compound; system; method; remark; Ru 3d5/2 binding energy shift relative to the substrate peak [eV]
bare RuAl(110); "surface Ru atom (bonded to 6 Al and 4 Ru, and to N of the adsorbate; 0.1 Å above the adsorbate-free surface's top heavy atom) beside intact adsorbed EtNH2, coverage 1.00 per nm²"; RPBE ΔSCF on r2SCAN+rVV10 geometries; its lab check passed, but had no case like this; 0.18